First-principles data

Task: estimate the LDA (VWN) result for Cr4NbTa [F-43m].
Answer: density of states within about 0.2 eV of the Fermi level 1.112 states/eV per atom

Q: What does PBE give for MoZrHf2O8 [P2]?
A: The net moment is 0.17 μB/atom.

Task: estimate the revTPSS result for AlZr [P4/mmm] (+1.6% axial strain in the [001] direction).
Answer: density of states within about 0.2 eV of the Fermi level 0.744 states/eV per atom, mean Fermi velocity 4.919 10⁵ m/s, energy relative to the unstrained cell 1.694 meV/atom and uniaxial stress, positive in tension 1.609 GPa

Q: What does PBEsol give for HFeSe2 [Pnnm] (biaxially strained by +4.5% in the (100) plane, cell otherwise fixed)?
A: The net moment is 0.27 μB/atom.

Q: What does PBEsol give for Ta2O5 [Pmmn] (-0.5% axial strain in the [001] direction)?
A: The mean electron mass is 0.41 m_e.

Task: estimate the r2SCAN result for RbOH [P21/m] (biaxially strained by +1.5% in the (010) plane, cell otherwise fixed).
Answer: hole mass (harmonic mean over directions) 2.056 m_e

Q: What does LAK give for InTi [P4/mmm] (+1.5% axial strain in the [100] direction)?
A: The density of states within about 0.2 eV of the Fermi level is 0.659 states/eV per atom and the mean Fermi velocity is 4.357 10⁵ m/s.

Q: What does SCAN give for Al2RhRu [Pm] (remark: doubtful: it includes the strain energy of another functional's geometry)?
A: The energy relative to the P2/m structure is -5.55 meV/atom.

Q: What does LDA (VWN) give for Al2NiCo [P4/mmm]?
A: The calculated band gap is 0.00 eV.

Q: What does PBEsol give for a nanosheet of Sn2SeTe (both in-plane lattice constants changed by +2%) (remark: doubtful: the k-points may have missed a band edge, or a crossing of bands)?
A: The electron affinity is 3.60 eV.

Q: What does GFN1-xTB (tight binding) give for GaInP2 [P3m1] ((0001) biaxial strain, ε = +1.5%)?
A: The volume is 24.7 Å³/atom.

Task: estimate the PET-OMAD-S (machine-learned potential) result for ZnMgO2 [P4/mmm] ((001) biaxial strain, ε = +1.5%).
Answer: energy relative to the unstrained cell 3.446 meV/atom and mean in-plane stress, positive in tension 3.740 GPa

Task: estimate the PBEsol result for Pt3InAgO8 [R3m].
Answer: lattice constant a 6.175 Å, lattice constant c 14.96 Å, density 9.435 g/cm³ and mean distance to the nearest neighbour 2.047 Å

Task: estimate the LDA result for SnBr2 [P-3m1].
Answer: volume 31.5 Å³/atom

Task: estimate the PBEsol result for CuPt-ordered GaInSb2 [R3m] ((0001) biaxial strain, ε = +0.75%).
Answer: energy relative to the unstrained cell 0.992 meV/atom and mean in-plane stress, positive in tension 0.700 GPa

In experiments on ZrBaO3 (Pm-3m), the band gap is 5.3 eV (cubic perovskite).
Task: estimate the GW (G₀W₀@PBE) result for cubic perovskite ZrBaO3.
Answer: calculated band gap 4.59 eV